Calculated properties

formula  symmetry  case  functional  remark  result  observed
AlAsGa₅N₅  Cm, No. 8  O on the N site (O_N) (site 3 of 5), substituted fraction x = 1/15  r2SCAN  -  density of states within about 0.4 eV of the Fermi level 0.069 states/eV per atom  -
BaCu3O4  Cmmm  Al substituting for Cu (site 2 of 2), 1 in 12  r2SCAN  doubtful  net spin moment of the cell 3.675 μB  -
CuMnPt₃  Cmcm, No. 63  -  PBEsol+DMFT  not the ground state  largest lasting moment of a d shell in the paramagnet 3.865 μB; largest instantaneous moment of a d shell 3.984 μB  -
Cs2CuAuCl2Br4  I4/mmm  (100) surface, 3.7 Å film  HSEsol  -  electron affinity 4.77 eV  -
Cr₂O₆Te  -  (001)-oriented slab, about 9 Å thick, with sulfur in place of the outermost oxygen  LDA  -  largest spin moment on one atom 2.631 μB  -
As₃SiTi₂  P-4m2, No. 115  neutral missing Si atom (v_Si), 24-atom supercell  r2SCAN  -  density of states within about 0.4 eV of the Fermi level 0.338 states/eV per atom  -
CuGeF6  P-1  neutral Cu vacancy, 32-atom cell, from the pure elements  r2SCAN  doubtful  defect formation energy 5.42 eV  -
Zr4CuN2  P21/m  neutral Zr vacancy (4-fold site), 28-atom cell, from the pure elements  SevenNet-0 (machine-learned potential)  -  defect formation energy 3.28 eV  -
Co₄FeGa₅  P4/mmm, No. 123  -  N12  doubtful: it includes the strain energy of another functional's geometry  energy of formation -0.47 eV/atom  -
BaSr4Ca8  C2/m  -  r2SCAN-L  -  density of states within about 0.4 eV of the Fermi level 1.264 states/eV per atom  -
1T-HfSe2  P-3m1  -  r2SCAN+D3(BJ)  -  lattice constant a 3.744 Å; lattice constant c 6.200 Å; density 7.424 g/cm³; mean distance to the nearest neighbour 2.662 Å; mean distance from Hf to its 6 nearest neighbours 2.662 Å  a = 3.748 Å (CdI2 type), density = 7.46 g/cm³
S₁₀Ti₄Zr  P-3m1, No. 164  Se on the S site (Se_S) (site 3 of 5), substituted fraction x = 1/30  r2SCAN+D3(BJ)  -  theoretical widest gap near the Fermi level 0.230 eV; theoretical gap between filled and empty levels 0.230 eV  -
InGa4PAs4  R3m  -  r2SCAN  -  volume 23.3 Å³/atom  -
Ga₂N₄SnZn  Pmm2, No. 25  neutral interstitial N (Nᵢ), 32-atom supercell  PBEsol  -  net spin moment of the cell 1.012 μB; largest spin moment on one atom 0.206 μB  -
Re₂Te₁₂Zr₁₃  P1, No. 1  dopants close together  r2SCAN  -  density of states within about 0.4 eV of the Fermi level 0.570 states/eV per atom; interaction energy of the pair (negative for attraction) 1.015 eV  -
(110)-oriented MoNb₂V surface  F-43m, No. 216  6.7 Å thick layer  r2SCAN  -  work function 4.66 eV  -